Calculated properties

CdZnP4 in P21/c by r2SCAN meta-GGA => formation energy -0.27 eV per atom
GdMgBO4 in Pnma, point defect H_i by r2SCAN meta-GGA => binding energy of one added H atom -2.50 eV, volume that one added H atom takes up 8.1 Å³, change of the cell's net moment with one H atom added 1 μB
Sc2Fe2RuAl in Cmcm, (101) slab by r2SCAN meta-GGA => work function 3.70 eV
Cr2B9P13 in P3m1 by HSE06 hybrid DFT => calculated band gap 0.87 eV
La2SbN in Cmcm by r2SCAN meta-GGA => shear modulus 30 GPa, Young's modulus 78 GPa
Co2Ni in P-3m1, (0001) slab by r2SCAN meta-GGA (remark: on (0001), nearest to Ni) => barrier to splitting adsorbed H2S in r2SCAN 0.07 eV, transition-state energy for splitting H2S in r2SCAN -0.42 eV
CsHf4O7N in P42/m by r2SCAN meta-GGA => density 8.49 g/cm³, energy above competing phases 13 meV/atom, cohesive energy 7.19 eV/atom
Ca3N2 (tricalcium dinitride) in P-3m1 by r2SCAN meta-GGA => calculated least direct gap 2.61 eV; vs measured: Ca3N2 (α, anti-bixbyite, Ia-3): band gap 1.55 eV
BaTi4O9 (BT4) in Pmmn by HSE06 hybrid DFT => calculated least direct gap 4.69 eV, calculated band gap with spin-orbit coupling 4.43 eV; vs measured: band gap 3.7 eV
TlScZr2Se6 in P-31m by r2SCAN meta-GGA => bulk modulus 26 GPa
β-V2N in P-31m, (21-31) surface by r2SCAN meta-GGA => work function 3.80 eV
Hf10Ge6N in P-31m, no spin by r2SCAN meta-GGA => density 12.37 g/cm³, cohesive energy 6.32 eV/atom, states at Fermi level 0.402 per eV per atom
Y2RuIr in P4/mmm, (211) surface by r2SCAN meta-GGA => surface energy 1.80 J/m²
rock-salt zinc(II) oxide in Fm-3m by r2SCAN meta-GGA => formation energy -1.53 eV per atom; vs measured: ZnO (P63mc): formation enthalpy -350.46 kJ/mol (single crystal, 298.15 K, calorimetry)
W4Al in I4/m by revTPSS => density 16.41 g/cm³, states at Fermi level 0.49 per eV per atom
Ca8Ge11MoO32 in C2 by r2SCAN meta-GGA => calculated band gap 1.07 eV
Zr3NbAs4 in Pm-3m by r2SCAN meta-GGA => magnetic moment 0.00 μB per atom
Nb5WOs2 in R-3m, (02-21) surface by r2SCAN meta-GGA => work function 3.81 eV
CuUVO6 in P21/c by r2SCAN meta-GGA => bulk modulus 51 GPa
BaCdTiTe4 in Ama2 by r2SCAN+rVV10 => magnetic moment 0.00 μB per atom
ordered SbSiAs4Te1.5Se1.5 in P1 by r2SCAN+rVV10 => formation energy -0.12 eV per atom
AsF5 in P63/mmc, scheme: MBD, parts: molecules by HSE06+TS => lattice energy in HSE06+TS 33.2 kJ/mol
Ti2Ni4Pd5Zn in P4/mmm, (100) slab by r2SCAN meta-GGA => surface energy 2.06 J/m²
BaThSiO5 in P21/c, (10-1) slab by r2SCAN meta-GGA => surface energy 0.52 J/m²